First-principles data

Calculations on V_{Mn}[0] (4-fold site) in BaSr2Mn2Si4O14 (#5) (46-atom simulation cell, with respect to the elemental phases) with PBEsol yield a ΔE_f of 5.11 eV.
With r²SCAN+SOC, we obtain for N_{i}[0] in PdCu4Sb (#216) (24-atom simulation cell, with respect to the elemental phases) a ΔE_f of 1.89 eV.